Simulation summary

When negative charge carriers (e⁻) in PtLi2H2 (Immm, #71) is calculated with r2SCAN + spin-orbit coupling (remark: The undoped crystal's own electrons and holes change the coefficient by 10 μV/K or more up to 10²¹ per cm³ at 300 K, up to 10²¹ at 600 K and up to 10²¹ at 900 K, and the second set's often at heavier doping and lower temperature too. Those values, of which some even have their sign reversed, hang on the overlap, and on giving electrons and holes the same relaxation time. r2SCAN can close a real gap. HSE06 gives these bands no gap), the Seebeck coefficient at 600 K and a carrier concentration of 1e+18 cm⁻³ is 12 μV/K, the Seebeck coefficient at 600 K and a carrier concentration of 1e+19 cm⁻³ is 12 μV/K, the Seebeck coefficient at 600 K and a carrier concentration of 1e+20 cm⁻³ is 12 μV/K and the Seebeck coefficient at 600 K and a carrier concentration of 1e+21 cm⁻³ is 14 μV/K.

We ran r2SCAN + spin-orbit coupling on electrons in Bi2Sn2Te5 (P-3m1) (remark: The undoped crystal's own electrons and holes change the coefficient by 10 μV/K or more up to 10¹⁹ per cm³ at 300 K, up to 10²⁰ at 600 K and up to 10²⁰ at 900 K, and the second set's often at heavier doping and lower temperature too. Those values, of which some even have their sign reversed, hang on the overlap, and on giving electrons and holes the same relaxation time. r2SCAN can close a real gap. HSE06 gives these bands no gap) and found that its Seebeck coefficient at 600 K and a carrier concentration of 1e+18 cm⁻³ is 114 μV/K, its Seebeck coefficient at 600 K and a carrier concentration of 1e+19 cm⁻³ is 102 μV/K and its Seebeck coefficient at 600 K and a carrier concentration of 1e+20 cm⁻³ is -17 μV/K.

When negative charge carriers (e⁻) in Y4C7 (P21/c, #14) is calculated with r2SCAN + spin-orbit coupling (remark: The undoped crystal's own electrons and holes change the coefficient by 10 μV/K or more up to 10¹⁹ per cm³ at 900 K, and the second set's often at heavier doping and lower temperature too. Those values hang on the gap, and on giving electrons and holes the same relaxation time. r2SCAN usually makes a gap too narrow. HSE06 gives these bands a gap of 1.19 eV), the Seebeck coefficient at 600 K and a carrier concentration of 1e+18 cm⁻³ is -676 μV/K, the Seebeck coefficient at 600 K and a carrier concentration of 1e+19 cm⁻³ is -482 μV/K, the Seebeck coefficient at 600 K and a carrier concentration of 1e+20 cm⁻³ is -287 μV/K and the Seebeck coefficient at 600 K and a carrier concentration of 1e+21 cm⁻³ is -110 μV/K.

We ran HSE06 + spin-orbit coupling on negative charge carriers (e⁻) in BeZn3S4 (I-42m, #121) and found that its Seebeck coefficient at 600 K and a carrier concentration of 1e+18 cm⁻³ is -408 μV/K, its Seebeck coefficient at 600 K and a carrier concentration of 1e+19 cm⁻³ is -220 μV/K and its Seebeck coefficient at 600 K and a carrier concentration of 1e+20 cm⁻³ is -107 μV/K.

When electrons in Al5P3Se3 (Pmm2) is calculated with HSE06 + spin-orbit coupling, the Seebeck coefficient at 600 K and a carrier concentration of 1e+18 cm⁻³ is -514 μV/K, the Seebeck coefficient at 600 K and a carrier concentration of 1e+19 cm⁻³ is -321 μV/K, the Seebeck coefficient at 600 K and a carrier concentration of 1e+20 cm⁻³ is -159 μV/K and the Seebeck coefficient at 600 K and a carrier concentration of 1e+21 cm⁻³ is -55 μV/K.

When negative charge carriers (e⁻) in BeMgSi2P4 (I-4, #82) is calculated with HSE06 + spin-orbit coupling, the Seebeck coefficient at 600 K and a carrier concentration of 1e+18 cm⁻³ is -485 μV/K, the Seebeck coefficient at 600 K and a carrier concentration of 1e+19 cm⁻³ is -294 μV/K, the Seebeck coefficient at 600 K and a carrier concentration of 1e+20 cm⁻³ is -152 μV/K and the Seebeck coefficient at 600 K and a carrier concentration of 1e+21 cm⁻³ is -65 μV/K.

When negative charge carriers (e⁻) in barium tritelluride (BaTe3) (P-421m, #113) is calculated with HSE06 + spin-orbit coupling, the Seebeck coefficient at 600 K and a carrier concentration of 1e+18 cm⁻³ is -588 μV/K, the Seebeck coefficient at 600 K and a carrier concentration of 1e+19 cm⁻³ is -392 μV/K, the Seebeck coefficient at 600 K and a carrier concentration of 1e+20 cm⁻³ is -213 μV/K and the Seebeck coefficient at 600 K and a carrier concentration of 1e+21 cm⁻³ is -90 μV/K.

When negative charge carriers (e⁻) in AuGeAs (C2, #5) is calculated with r2SCAN + spin-orbit coupling (remark: The undoped crystal's own electrons and holes change the coefficient by 10 μV/K or more up to 10¹⁹ per cm³ at 600 K and up to 10²⁰ at 900 K, and the second set's often at heavier doping and lower temperature too. Those values hang on the gap, and on giving electrons and holes the same relaxation time. r2SCAN usually makes a gap too narrow. HSE06 gives these bands a gap of 0.46 eV), the Seebeck coefficient at 600 K and a carrier concentration of 1e+18 cm⁻³ is -98 μV/K, the Seebeck coefficient at 600 K and a carrier concentration of 1e+19 cm⁻³ is -306 μV/K, the Seebeck coefficient at 600 K and a carrier concentration of 1e+20 cm⁻³ is -192 μV/K and the Seebeck coefficient at 600 K and a carrier concentration of 1e+21 cm⁻³ is -86 μV/K.

We ran HSE06 + spin-orbit coupling on holes in Ag2BO2F (Cmcm) and found that its Seebeck coefficient at 600 K and a carrier concentration of 1e+18 cm⁻³ is 736 μV/K, its Seebeck coefficient at 600 K and a carrier concentration of 1e+19 cm⁻³ is 537 μV/K, its Seebeck coefficient at 600 K and a carrier concentration of 1e+20 cm⁻³ is 339 μV/K and its Seebeck coefficient at 600 K and a carrier concentration of 1e+21 cm⁻³ is 142 μV/K.

When hole carriers in NbCu3Se2S2 (Cmm2, #35) is calculated with r2SCAN + spin-orbit coupling, the Seebeck coefficient at 600 K and a carrier concentration of 1e+18 cm⁻³ is 675 μV/K, the Seebeck coefficient at 600 K and a carrier concentration of 1e+19 cm⁻³ is 478 μV/K, the Seebeck coefficient at 600 K and a carrier concentration of 1e+20 cm⁻³ is 287 μV/K and the Seebeck coefficient at 600 K and a carrier concentration of 1e+21 cm⁻³ is 126 μV/K.

We ran r2SCAN + spin-orbit coupling on hole carriers in CdSiN2 (I-42d, #122) and found that its Seebeck coefficient at 600 K and a carrier concentration of 1e+18 cm⁻³ is 756 μV/K, its Seebeck coefficient at 600 K and a carrier concentration of 1e+19 cm⁻³ is 558 μV/K, its Seebeck coefficient at 600 K and a carrier concentration of 1e+20 cm⁻³ is 362 μV/K and its Seebeck coefficient at 600 K and a carrier concentration of 1e+21 cm⁻³ is 189 μV/K.

We ran HSE06 + spin-orbit coupling on negative charge carriers (e⁻) in Al4CdO7 (C2/c, #15) and found that its Seebeck coefficient at 600 K and a carrier concentration of 1e+18 cm⁻³ is -472 μV/K, its Seebeck coefficient at 600 K and a carrier concentration of 1e+19 cm⁻³ is -277 μV/K and its Seebeck coefficient at 600 K and a carrier concentration of 1e+20 cm⁻³ is -109 μV/K.

We ran r2SCAN + spin-orbit coupling on negative charge carriers (e⁻) in LaPS (Pnma, #62) (remark: The undoped crystal's own electrons and holes change the coefficient by 10 μV/K or more up to 10¹⁸ per cm³ at 600 K and up to 10¹⁹ at 900 K, and the second set's often at heavier doping and lower temperature too. Those values hang on the gap, and on giving electrons and holes the same relaxation time. r2SCAN usually makes a gap too narrow. HSE06 gives these bands a gap of 0.73 eV) and found that its Seebeck coefficient at 600 K and a carrier concentration of 1e+18 cm⁻³ is -378 μV/K, its Seebeck coefficient at 600 K and a carrier concentration of 1e+19 cm⁻³ is -262 μV/K and its Seebeck coefficient at 600 K and a carrier concentration of 1e+20 cm⁻³ is -109 μV/K.

We ran HSE06 + spin-orbit coupling on negative charge carriers (e⁻) in ordered In0.25Al0.75Te (P63mc, #186) and found that its Seebeck coefficient at 600 K and a carrier concentration of 1e+18 cm⁻³ is -625 μV/K, its Seebeck coefficient at 600 K and a carrier concentration of 1e+19 cm⁻³ is -428 μV/K, its Seebeck coefficient at 600 K and a carrier concentration of 1e+20 cm⁻³ is -239 μV/K and its Seebeck coefficient at 600 K and a carrier concentration of 1e+21 cm⁻³ is -91 μV/K.

When electrons in MgGeF6 (Fm-3m) is calculated with r2SCAN + spin-orbit coupling, the Seebeck coefficient at 600 K and a carrier concentration of 1e+18 cm⁻³ is -518 μV/K, the Seebeck coefficient at 600 K and a carrier concentration of 1e+19 cm⁻³ is -322 μV/K and the Seebeck coefficient at 600 K and a carrier concentration of 1e+20 cm⁻³ is -142 μV/K.

When hole carriers in Ag3SbS4 (I-42m, #121) is calculated with HSE06 + spin-orbit coupling, the Seebeck coefficient at 600 K and a carrier concentration of 1e+18 cm⁻³ is 721 μV/K, the Seebeck coefficient at 600 K and a carrier concentration of 1e+19 cm⁻³ is 523 μV/K, the Seebeck coefficient at 600 K and a carrier concentration of 1e+20 cm⁻³ is 328 μV/K and the Seebeck coefficient at 600 K and a carrier concentration of 1e+21 cm⁻³ is 150 μV/K.